DFT results

formula, space group, functional, Hill-averaged shear modulus GH [GPa], Hill Young's modulus EH [GPa], elastic constant C11 [GPa], elastic constant C12 [GPa], elastic constant C13 [GPa], elastic constant C33 [GPa]
PdNi3, "R-3m, No. 166", MEAM (force field), 75.99, 200.8, 316.2, 139.6, 114.1, 317.7